Crystal; Symmetry; Method; Remark; Bulk modulus [GPa]
CdHg₃S₃Te; No. 31; Stillinger-Weber (force field); -; 59
Ti₂Nb₄Ni₅Ru; No. 107; DFT (PBEsol); -; 205
VCr3S6; R-3; DFT (PBEsol); not the ground state; 79
MgGeP2; I-42d; r2SCAN meta-GGA; -; 72
Cd₂SPo; No. 122; PET-MAD-S 1.6 (machine-learned potential); -; 46
CdZn₅STe₂Se₃; No. 8; DFT (PBEsol); -; 58
DyFe₂O₆; No. 162; CHGNet 0.3.0 (machine-learned potential); -; 114
TlInPBi; Cc; MACE-MPA-0 (machine-learned potential); -; 39
La₆Tl₄AlGa; No. 12; PET-OMat-S (machine-learned potential); -; 47
wurtzite-kesterite Ag₂ZnSnS₄; -; DFT (PBEsol); -; 65
Be₂Zn₂TeSe₃; No. 6; DFT (PBEsol); -; 66
Zr₅Al; No. 65; EAM (force field); -; 87
kesterite Cu₂ZnGeSe₄; -; DFT (PBEsol); -; 70
ScHfSnN; No. 186; DFT (PBEsol); -; 139
HfTiSe2Te2; P3m1; rVV10; -; 32
In₄NP₂Sb; No. 156; HSE06 hybrid DFT; -; 66